Computed values

r2SCAN meta-GGA run on PtRh, slab cut parallel to the (10-11) plane, slab thickness ca. 9 Å, Miller indices {533} in the underlying cubic lattice, Ni substitution at the outermost Pt positions finished: magnetic moment = 0.54 μB per atom
r2SCAN meta-GGA run on NbSe5 [Cmcm, no. 63], 2D sheet, 3-layer (remark: doubtful) finished: work function = 4.37 eV
SOGGA run on Ga2NiY [Cmcm, no. 63], (001) surface plane, d_slab = 9.9 Å finished: work function = 4.13 eV
MACE-MPA-0+D3(BJ) (machine-learned potential) run on CeSrN2 [R-3m, no. 166], (10-10) surface plane, d_slab = 10.4 Å finished: surface energy = 1.88 J/m²
DFT (PBEsol) run on La4N2SSe2 [C2/m, no. 12], (010) surface plane, d_slab = 4.0 Å finished: ionization energy = 3.49 eV
r2SCAN meta-GGA run on Zn4PdHf [P6/mmm, no. 191], neutral interstitial B (B_i), 36-site supercell finished: largest shift of a host atom = 0.489 Å
HSE03 run on Pt6Y2P [R-3m, no. 166], (0001) surface plane, d_slab = 11.3 Å finished: computed band gap = 0.00 eV
PET-OMat-S+D3(BJ) (machine-learned potential) run on beta-GaSe [P63/mmc], Co substituting for Se, 1 in 16 finished: substitution energy = 3.66 eV